When Zr2Pt2Te3Se5 [Pm] is calculated with DFT-HSE06, the density of states within about 0.4 eV of the Fermi level is 0.104 states/eV per atom.
We ran DFT-PBEsol on RuAg$_{3}$Cu$_{4}$ [P2/m] and found that its bulk modulus is 161 GPa.
We ran DFT-PBEsol on Pb$_{4}$CdS$_{4}$Te [I4/m] (+1% [100] uniaxial strain) and found that its volume is 26.2 Å³ per atom.
When LiLuNiPb [F$\bar{4}$3m] ((001) plane strained biaxially by +1.5%, remaining dimensions unchanged) is calculated with PBE0-1/3, the theoretical band gap is 0.95 eV.